{"formula": "NiP₂O₆", "sg": "No. 15", "xc": "r2SCAN+U", "magnetic moment [μB per atom]": 0.00}
{"formula": "lithium chromium vanadium oxide (LiCrVO₄)", "sg": "No. 74", "xc": "r2SCAN+U", "remark": "the magnetic order is undecided", "magnetic moment [μB per atom]": 0.00}
{"formula": "cadmium manganese telluride (Cd₃MnTe₄)", "sg": "No. 25", "xc": "r²SCAN", "magnetic moment [μB per atom]": 0.00}
{"formula": "yttrium copper oxide (Y₂Cu₂O₅)", "sg": "No. 33", "xc": "HSE", "remark": "the magnetic order is undecided", "magnetic moment [μB per atom]": 0.00}